{"compound": "clean (110) surface of molybdenum", "system": "C atom (bonded to 3 H and N; one of 4 alike) of intact adsorbed SiMe2(NMe2)2, adsorption density 0.89 nm⁻²", "method": "r2SCAN+rVV10", "remark": "at best metastable, as a reacted form is lower", "C-H bond length (min) [Å]": 1.09, "longest C–H bond length [Å]": 1.10, "bonded C–N distance [Å]": 1.49, "height above the topmost non-hydrogen atom of the adsorbate-free surface [Å]": 3.0}
{"compound": "SiO2(101) (α-cristobalite, single SiOH: 4.9 nm⁻²)", "system": "C atom (in C6H19GaHfN3O2; bonded to 3 H and N; one of 6 alike) of the adsorbed product of the step Ga-O-H* + Hf(NMe2)4 → Ga-O-Hf(NMe2)3* + HNMe2 (earlier: GaMe3 binds at O-H and loses Me as CH4, then H2O replaces the grafted group's Me with OH, releasing CH4 (twice)), adsorption density 0.61 nm⁻²", "method": "r2SCAN+rVV10", "remark": "the product may have lower forms", "C-H bond length (min) [Å]": 1.09, "longest C–H bond length [Å]": 1.10, "bonded C–N distance [Å]": 1.45, "height above the topmost non-hydrogen atom of the adsorbate-free surface [Å]": 5.8}